Calculated properties

Within r²SCAN shifted to the HSE06 gap, SmKP$_{2}$S$_{7}$ in P2$_{1}$/c, No. 14 (remark: 4f levels left out) is found to have an E$_{onset}$ (direct absorption, α = 1/μm) of 3.85 eV, a calculated offset of the absorption onset above the band gap of 0.10 eV, an E$_{onset}$ (direct absorption, α = 10/μm) of 4.21 eV, an absorption coefficient at 589 nm from direct transitions of 0.00 per μm and a limiting efficiency of a 0.5-micrometre-thick solar cell based on the direct absorption spectrum of 0.2 %.